Simulation summary

r2SCAN meta-GGA run on orthorhombic Nb₄GeC₂ in Cmcm finished: V_zz at the Ge nucleus = -3.07 ×10²¹ V/m², η_Q(Ge) = 1, Ge quadrupolar coupling constant C_Q (absolute value) = 14.5 MHz, highest Ge NQR frequency = 2.21 MHz, V_zz at the C nucleus = -0.78 ×10²¹ V/m², η_Q(C) = 0.01
r2SCAN meta-GGA run on orthorhombic Ti₃O₃N₂ in Cmcm finished: V_zz at the N nucleus = -0.71 ×10²¹ V/m², η_Q(N) = 0.41, N quadrupolar coupling constant C_Q (absolute value) = 0.353 MHz, highest N NQR frequency = 0.301 MHz
r2SCAN+rVV10 run on La4BiPS2 in P2/m finished: V_zz at the Bi nucleus = -3.55 ×10²¹ V/m², η_Q(Bi) = 0.75, Bi quadrupolar coupling constant C_Q (absolute value) = 36.2 MHz, highest Bi NQR frequency = 5.75 MHz, V_zz at the P nucleus = 0.46 ×10²¹ V/m², η_Q(P) = 0.06
r2SCAN meta-GGA run on monoclinic Fe₃NiP₈ in P2/m finished: V_zz at the Ni nucleus = 2.08 ×10²¹ V/m², η_Q(Ni) = 0.61, Ni quadrupolar coupling constant C_Q (absolute value) = 8.16 MHz, highest Ni NQR frequency = 4.33 MHz
r2SCAN+rVV10 run on monoclinic RbMgSbSe₃ in P2₁/m finished: V_zz at the Rb nucleus = -2.31 ×10²¹ V/m², η_Q(Rb) = 0.18, Rb quadrupolar coupling constant C_Q (absolute value) = 7.45 MHz, highest Rb NQR frequency = 3.74 MHz, V_zz at the Mg nucleus = 0.54 ×10²¹ V/m², η_Q(Mg) = 0.06
r2SCAN meta-GGA run on cubic HfCo₄Zn in F4̄3m finished: V_zz at the Hf nucleus = 0.00 ×10²¹ V/m², V_zz at the Co nucleus = -4.06 ×10²¹ V/m², η_Q(Co) = 0.00, Co quadrupolar coupling constant C_Q (absolute value) = 41.2 MHz, highest Co NQR frequency = 8.83 MHz, V_zz at the Zn nucleus = 0.00 ×10²¹ V/m²
r2SCAN meta-GGA run on orthorhombic CaLaZn₁₀ in Pmmm finished: V_zz at the Ca nucleus = 1.00 ×10²¹ V/m², η_Q(Ca) = 0.09, Ca quadrupolar coupling constant C_Q (absolute value) = 0.983 MHz, highest Ca NQR frequency = 0.211 MHz, V_zz at the La nucleus = -1.06 ×10²¹ V/m², η_Q(La) = 0.84
r2SCAN meta-GGA run on monoclinic Ba₂PbCeO₆ in P2₁/c finished: V_zz at the Ba nucleus = -6.00 ×10²¹ V/m², η_Q(Ba) = 0.18, Ba quadrupolar coupling constant C_Q (absolute value) = 34.2 MHz, highest Ba NQR frequency = 17.2 MHz, V_zz at the Pb nucleus = -1.37 ×10²¹ V/m², η_Q(Pb) = 0.89
r2SCAN meta-GGA run on cubic V₆SnGe in Pm3̄ finished: V_zz at the V nucleus = -0.64 ×10²¹ V/m², η_Q(V) = 0.20, V quadrupolar coupling constant C_Q (absolute value) = 0.805 MHz, highest V NQR frequency = 0.172 MHz, V_zz at the Sn nucleus = -0.38 ×10²¹ V/m², η_Q(Sn) = 0.51
r2SCAN+rVV10 run on orthorhombic C₂H₂Cl₂Cu₂N₃ in Pnna finished: V_zz at the Cl nucleus = 7.75 ×10²¹ V/m², η_Q(Cl) = 0.76, Cl quadrupolar coupling constant C_Q (absolute value) = 15.3 MHz, highest Cl NQR frequency = 8.36 MHz
r2SCAN meta-GGA run on hexagonal LaYRh₄In₂ in P6̄m2 finished: V_zz at the La nucleus = -7.25 ×10²¹ V/m², η_Q(La) = 0.00, La quadrupolar coupling constant C_Q (absolute value) = 36.1 MHz, highest La NQR frequency = 7.74 MHz, V_zz at the Y nucleus = -3.79 ×10²¹ V/m², η_Q(Y) = 0.00
r2SCAN meta-GGA run on monoclinic Mg₂PdSn₂ in C2/m finished: V_zz at the Pd nucleus = -5.98 ×10²¹ V/m², η_Q(Pd) = 0.46, Pd quadrupolar coupling constant C_Q (absolute value) = 95.4 MHz, highest Pd NQR frequency = 27.5 MHz
r2SCAN meta-GGA run on orthorhombic Tl₂CuMnS₄ in Fddd finished: V_zz at the Mn nucleus = 0.47 ×10²¹ V/m², η_Q(Mn) = 1, Mn quadrupolar coupling constant C_Q (absolute value) = 3.72 MHz, highest Mn NQR frequency = 0.986 MHz, V_zz at the S nucleus = -5.23 ×10²¹ V/m², η_Q(S) = 0.97
r2SCAN+rVV10 run on monoclinic V₂OF₈ in P2/c finished: V_zz at the O nucleus = 2.24 ×10²¹ V/m², η_Q(O) = 0.49, O quadrupolar coupling constant C_Q (absolute value) = 1.39 MHz, highest O NQR frequency = 0.399 MHz
r2SCAN meta-GGA run on CdRuF6 in R-3 finished: V_zz at the Cd nucleus = -3.11 ×10²¹ V/m², η_Q(Cd) = 0.79, V_zz at the Ru nucleus = 24.3 ×10²¹ V/m², η_Q(Ru) = 0.08, Ru quadrupolar coupling constant C_Q (absolute value) = 270 MHz, highest Ru NQR frequency = 80.9 MHz
r2SCAN meta-GGA run on monoclinic K₂MgPt₂O₆ in C2/m finished: V_zz at the K nucleus = -4.56 ×10²¹ V/m², η_Q(K) = 0.01, K quadrupolar coupling constant C_Q (absolute value) = 6.64 MHz, highest K NQR frequency = 3.32 MHz, V_zz at the Mg nucleus = 1.44 ×10²¹ V/m², η_Q(Mg) = 0.04
r2SCAN meta-GGA run on trigonal NaAcBe₂H₈ in P3̄ finished: V_zz at the Na nucleus = -0.97 ×10²¹ V/m², η_Q(Na) = 0.00, Na quadrupolar coupling constant C_Q (absolute value) = 2.44 MHz, highest Na NQR frequency = 1.22 MHz, V_zz at the Ac nucleus = -15.3 ×10²¹ V/m², η_Q(Ac) = 0.00
r2SCAN meta-GGA run on orthorhombic TiPN₃ in Amm2 finished: V_zz at the Ti nucleus = 8.79 ×10²¹ V/m², η_Q(Ti) = 0.30, Ti quadrupolar coupling constant C_Q (absolute value) = 52.5 MHz, highest Ti NQR frequency = 11.1 MHz, V_zz at the P nucleus = -4.64 ×10²¹ V/m², η_Q(P) = 0.22
r2SCAN meta-GGA run on triclinic LaZr₉O₂₀ in P1 finished: V_zz at the La nucleus = -9.44 ×10²¹ V/m², η_Q(La) = 0.60, La quadrupolar coupling constant C_Q (absolute value) = 47.0 MHz, highest La NQR frequency = 9.69 MHz
r2SCAN meta-GGA run on Mo5As4 in I4/m finished: V_zz at the As nucleus = -12.2 ×10²¹ V/m², η_Q(As) = 0.80, As quadrupolar coupling constant C_Q (absolute value) = 91.8 MHz, highest As NQR frequency = 50.6 MHz
r2SCAN meta-GGA run on orthorhombic AuInSnS₃ in Cmcm finished: V_zz at the In nucleus = 8.04 ×10²¹ V/m², η_Q(In) = 0.22, In quadrupolar coupling constant C_Q (absolute value) = 150 MHz, highest In NQR frequency = 24.9 MHz, V_zz at the Sn nucleus = 17.3 ×10²¹ V/m², η_Q(Sn) = 0.68
r2SCAN meta-GGA run on Sr3Co2Sn7 in Cmmm finished: V_zz at the Co nucleus = 3.36 ×10²¹ V/m², η_Q(Co) = 0.15, Co quadrupolar coupling constant C_Q (absolute value) = 34.1 MHz, highest Co NQR frequency = 7.30 MHz
r2SCAN meta-GGA run on AcIrZn in P63/mmc finished: V_zz at the Ac nucleus = -18.0 ×10²¹ V/m², η_Q(Ac) = 0.00, V_zz at the Zn nucleus = 10.3 ×10²¹ V/m², η_Q(Zn) = 0.00, Zn quadrupolar coupling constant C_Q (absolute value) = 30.3 MHz, highest Zn NQR frequency = 9.10 MHz
r2SCAN meta-GGA run on tetragonal Ca₅Zn₄Ge in P4/mmm finished: V_zz at the Ge nucleus = -5.39 ×10²¹ V/m², η_Q(Ge) = 0.00, Ge quadrupolar coupling constant C_Q (absolute value) = 25.5 MHz, highest Ge NQR frequency = 4.26 MHz
r2SCAN meta-GGA run on monoclinic SrPd₂Sb₂ in P2₁/m finished: V_zz at the Sr nucleus = 1.16 ×10²¹ V/m², η_Q(Sr) = 0.18, Sr quadrupolar coupling constant C_Q (absolute value) = 8.53 MHz, highest Sr NQR frequency = 1.42 MHz
r2SCAN+rVV10 run on monoclinic InAlTe₃ in P2₁/c finished: V_zz at the In nucleus = -5.19 ×10²¹ V/m², η_Q(In) = 0.55, In quadrupolar coupling constant C_Q (absolute value) = 96.9 MHz, highest In NQR frequency = 15.7 MHz, V_zz at the Al nucleus = 0.79 ×10²¹ V/m², η_Q(Al) = 0.62
r2SCAN meta-GGA run on Fr3LaSb2O6 in P-3m1 finished: V_zz at the La nucleus = 2.99 ×10²¹ V/m², η_Q(La) = 0.00, La quadrupolar coupling constant C_Q (absolute value) = 14.9 MHz, highest La NQR frequency = 3.19 MHz, V_zz at the Sb nucleus = -28.6 ×10²¹ V/m², η_Q(Sb) = 0.00
r2SCAN meta-GGA run on monoclinic AuSnAs₂ in C2/m finished: V_zz at the Sn nucleus = 12.7 ×10²¹ V/m², η_Q(Sn) = 0.75, V_zz at the As nucleus = -9.79 ×10²¹ V/m², η_Q(As) = 0.64, As quadrupolar coupling constant C_Q (absolute value) = 73.6 MHz, highest As NQR frequency = 39.3 MHz
r2SCAN meta-GGA run on orthorhombic LaCo₂GaN in Cmcm finished: V_zz at the N nucleus = 0.67 ×10²¹ V/m², η_Q(N) = 0.78, N quadrupolar coupling constant C_Q (absolute value) = 0.331 MHz, highest N NQR frequency = 0.313 MHz
r2SCAN meta-GGA run on orthorhombic Ca₃Tl₂Pb in Cmmm finished: V_zz at the Tl nucleus = 2.04 ×10²¹ V/m², η_Q(Tl) = 0.34, V_zz at the Pb nucleus = 21.4 ×10²¹ V/m², η_Q(Pb) = 0.07
r2SCAN+rVV10 run on monoclinic Sr₆As₂NS in P2₁/c finished: V_zz at the As nucleus = -4.08 ×10²¹ V/m², η_Q(As) = 0.43, As quadrupolar coupling constant C_Q (absolute value) = 30.7 MHz, highest As NQR frequency = 15.8 MHz, V_zz at the N nucleus = -1.40 ×10²¹ V/m², η_Q(N) = 0.78
r2SCAN+rVV10 run on KSrGeCl5 in C2/c finished: V_zz at the K nucleus = 1.38 ×10²¹ V/m², η_Q(K) = 0.51, K quadrupolar coupling constant C_Q (absolute value) = 2.01 MHz, highest K NQR frequency = 1.05 MHz, V_zz at the Sr nucleus = 6.23 ×10²¹ V/m², η_Q(Sr) = 0.80